{"formula": "TiO2:Ga,Ta (rutile, 3 Ga_Ti + 3 Ta_Ti in 8 f.u.)", "case": "one quasi-random cell, stress-free, space group Imm2", "xc": "r2SCAN+rVV10", "remark": "not checked against measurements", "average Ga bond length [Å]": 1.986, "shortest nearest-neighbour bond length at Ga sites [Å]": 1.951, "Ga-site ECoN": 6, "largest deviation of Ga from its ideal lattice site [Å]": 0.07, "average Ti bond length [Å]": 1.947, "shortest nearest-neighbour bond length at Ti sites [Å]": 1.834}
{"formula": "anatase TiO2 with 4 Ga for Ti and 4 Sb for Ti in 8 formula units", "case": "lowest arrangement found, stress-free, space group P2/c", "xc": "r2SCAN+rVV10", "remark": "not checked against measurements", "average Ga bond length [Å]": 1.973, "shortest nearest-neighbour bond length at Ga sites [Å]": 1.942, "Ga-site ECoN": 5.9, "largest deviation of Ga from its ideal lattice site [Å]": 0.08, "average Sb bond length [Å]": 1.984, "shortest nearest-neighbour bond length at Sb sites [Å]": 1.945}
{"formula": "the 180° domain wall on (21-30) in wurtzite GaN", "case": "an IDB* with a kink every 2½ cells, whose step moves those kinks, at -4% biaxial strain across the polar axis", "xc": "r2SCAN+rVV10", "⟨d(Ga)⟩ in the domain interior [Å]": 1.906, "mean bond length of Ga at the wall [Å]": 1.896, "⟨d(Ga)⟩, saddle point of wall motion [Å]": 1.892}
{"formula": "(10-10) 180° domain wall in wurtzite Ga0.750In0.250N", "case": "IDB*-type inversion domain wall (zigzag), one random occupation of a 216-site cell", "xc": "r2SCAN+rVV10", "⟨d(Ga)⟩ in the domain interior [Å]": 1.958, "⟨d(In)⟩ in the domain interior [Å]": 2.125, "mean bond length of Ga at the wall [Å]": 1.951, "mean bond length of In at the wall [Å]": 2.128}
{"formula": "(10-10) 180° domain wall in wurtzite Ga0.935Sc0.065N", "case": "IDB*-type inversion domain wall (zigzag), one random occupation of a 216-site cell", "xc": "r2SCAN+rVV10", "⟨d(Ga)⟩ in the domain interior [Å]": 1.948, "⟨d(Sc)⟩ in the domain interior [Å]": 2.060, "mean bond length of Ga at the wall [Å]": 1.942, "mean bond length of Sc at the wall [Å]": 2.060}
{"formula": "anatase TiO2 with 2 Ga for Ti and 1 O vacancy in 8 formula units", "case": "lowest arrangement found, stress-free, space group C2/m", "xc": "r2SCAN+rVV10", "remark": "not checked against measurements; the anatase cell is probably only metastable", "average Ga bond length [Å]": 1.904, "Ga-site ECoN": 4.7, "average Ti bond length [Å]": 1.919, "Ti-site ECoN": 5.4}